Computed values

compound, case, method, remark, uncorrected oxygen incorporation energy at the stoichiometric interface with respect to O₂ at 0 K [eV per O added]
orthorhombic (Pca2_1) Hf₀.₅Zr₀.₅O₂(001) ferroelectric capacitor with N-terminated TiN(111) electrodes at zero bias, "8 cation planes thick, ordered alloy, rock-salt TiN strained to fit the film, abrupt single-domain model, polarization counted from cubic fluorite, with 1 O added for each outermost cation at its top interface, polarized toward the top interface", r²SCAN+rVV10, not checked against measurements; an electrode reconstructed; an electrode reconstructed in the reference capacitor; includes any change in the interface's reconstruction, -2.80